First-principles data

compound & space group & case & method & E$_{form}$ [eV] \\
\hline
Pt2 Si2 Y1 & P4/nmm & V$_{\mathrm{Pt}}^{0}$ center (5-fold site), 30-atom cell, from the pure elements & r2SCAN & 3.44 \\